Calculations on thermal ALD of TiSi on Si-terminated TiSi(210) (axes b < c < a) from TiBr4, then Si2Cl6, then H2 (doses: 10 Pa for 2 s then 100 Pa for 10 s then 100 Pa for 10 s, with 5 s purges) with a mean-field microkinetic model on rev-vdW-DF2 (worse than guessing on published processes) (remark: this model missed its lab check; no growth of TiSi; that may be false, as this functional puts deposition too far uphill; not yet steady) yield a net areal density of Si atoms added per cycle at 200 °C of 0.00 atoms/nm², a net areal density of Ti atoms added per cycle at 200 °C of 0.00 atoms/nm², a net areal density of Si atoms added per cycle at 300 °C of 0.00 atoms/nm² and a net areal density of Ti atoms added per cycle at 300 °C of 0.00 atoms/nm². Calculations on tricarbonyl(trimethylenemethane)ruthenium adsorbed on a full inhibitor layer of acetylacetone (enol) (bound by Hacac + NH2* → C5H7O2* + NH3; 3.4 per nm²) on amorphous Si3N4 surface with 4.3 NH2 nm⁻² and 4.3 NH nm⁻² (1.16 nm² cell) with rev-vdW-DF2//r2SCAN+rVV10 (remark: not checked against measurements; one patch of a glass that a learned potential made; the slab has a lower form) yield a molecular adsorption energy (negative if bound) of -0.42 eV.